Computed values

Task: estimate the PBE result for Ir2 Mo2 Ni1 Si4 (space group P3m1, no. 156).
Answer: average volume per atom 15.7 Å³/atom

Task: estimate the r2SCAN result for F12 Mn1 Ni3 Rb2 (space group R3̄m, no. 166).
Answer: maximum site-projected spin moment 2.970 μ_B